DFT results

When a Co_Ge center in Ge (at the measured lattice, charge -1, spin 1, about C3v symmetry, nucleus: Ge with 1 Co at 2.36 Å and 3 Ge at 2.43 to 2.47 Å, 2.36 Å from the atom with the most spin, mean of 3 alike) is calculated with r2SCAN on HSE06 geometries (remark: sensitive to the k-mesh; the isotropic part lacks core polarization), the isotropic hyperfine coupling A_iso of the ⁷³Ge nucleus is -14.9 MHz and the anisotropic ⁷³Ge hyperfine coupling constant b (A∥ = a + 2b) is -0.12 MHz.